First-principles data

Compound, System, Method, Remark, Result
hydroxylated (010) surface of β-Ga2O3 with OH densities of 5.8 nm⁻² (terminal) and 5.8 nm⁻² (bridging), "surface Ga atom (bonded to 5 O, and to N of the adsorbate; 1.6 Å below the adsorbate-free surface's top heavy atom) beside the adsorbed product of the step O-H* + ZrCp(NMe2)3 → O-Zr(C5H5)(NMe2)2* + HNMe2, at a coverage of 0.73/nm²", r²SCAN on r²SCAN+rVV10 geometries, the product may have lower forms, "net Bader charge of the gallium atom in the ground state 1.93 e; net Bader charge of the core-ionized gallium atom, core-hole charge included 2.27 e"
bare In0.5Ga0.5As(110), "surface Ga atom (bonded to 3 As, and to N of the adsorbate; 0.6 Å below the adsorbate-free surface's top heavy atom) beside intact adsorbed N2H4, coverage 0.69 per nm²", r²SCAN on r²SCAN+rVV10 geometries, the alloy is an ordered stand-in, "net Bader charge of the gallium atom in the ground state 0.83 e; net Bader charge of the core-ionized gallium atom, core-hole charge included 0.77 e"
"clean Si(111) 2×2, adatom/rest-atom reconstructed", "Ga atom (in C2H6Ga; bonded to 2 C, and to Si of the surface) of reacted GaMe3 (split into C2H6Ga (on Si) and CH3 (on Si)), at a coverage of 0.65/nm²", r²SCAN on r²SCAN+rVV10 geometries, the real surface's full reconstruction is left out; other products may be lower, "net Bader charge of the gallium atom in the ground state 0.95 e; net Bader charge of the core-ionized gallium atom, core-hole charge included 0.86 e; Bader electron gain ΔN of the adsorbate in response to core ionization (overestimates the transferred charge) 0.74"